Computed values

Formula; Space group; System; Functional; Remark; Substitution energy [eV]
SnSSe; P2/m; point defect P_Se, on 1 of 8 sublattice sites; PET-OMat-S+D3(BJ) (machine-learned potential); -; 1.58
ordered PtS0.75Se1.25; P3m1; point defect Sb_Pt (site 4 of 4), on 1 of 12 sublattice sites; rev-vdW-DF2; -; 0.75
GaAl2BNP3; Amm2; point defect C_N, on 1 of 4 sublattice sites; r²SCAN; doubtful: it includes the strain energy of another functional's geometry; 2.55
PbBe2LiGe; P4/nmm; point defect As_Ge, on 1 of 6 sublattice sites; PET-OMAD-S (machine-learned potential); -; -0.10
Ge2Si7C3; Cm; point defect As_Ge (4-fold site), on 1 of 6 sublattice sites; LDA; doubtful: it includes the strain energy of another functional's geometry; 0.06
Föppl-structure dilithium peroxide; -; point defect N_O, on 1 of 16 sublattice sites; SevenNet-l3i5 (machine-learned potential); -; 2.41
zirconium(IV) selenide (ZrSe2); P-3m1; point defect Sb_Se, +0.75% biaxial strain in the (0001) plane, 1/18 doping; SevenNet-0+D3(BJ) (machine-learned potential); -; 1.88
VMoSeTe3; P3m1; point defect Sb_Te (site 1 of 3), on 1 of 12 sublattice sites; rev-vdW-DF2; -; 1.09
Al2CS; R3m; point defect P_C, 1 in every 7, with -3.6% equibiaxial strain parallel to (0001) in the ordered crystal's frame; PET-OMat-S+D3(BJ) (machine-learned potential); -; -0.20
ordered Ge0.125Si0.875; Pm; point defect B_Si (site 1 of 7), on 1 of 28 sublattice sites; LAK; doubtful: it includes the strain energy of another functional's geometry; 1.07
fcc indium metal; -; point defect Ag_In, on 1 of 27 sublattice sites; SevenNet-0 (machine-learned potential); -; 0.19
GaAlO3; R32; Sn substituting for Al, 1 in 8; PBE; -; 6.10
boron antimonide (BSb); F-43m; point defect Be_B, on 1 of 16 sublattice sites; SevenNet-l3i5 (machine-learned potential); -; -0.51
BST 50/50 (BaSrTi2O6); Pm; point defect As_O (site 4 of 4), on 1 of 18 sublattice sites; PBE; doubtful: it includes the strain energy of another functional's geometry; 7.39
Al2GaP3; P1; point defect Zn_Al (site 2 of 4), on 1 of 8 sublattice sites; MACE-MPA-0 (machine-learned potential); -; 0.81
ordered In0.75Ga0.25N; P3m1; point defect S_N (site 4 of 4), on 1 of 16 sublattice sites; SevenNet-l3i5 (machine-learned potential); -; -0.31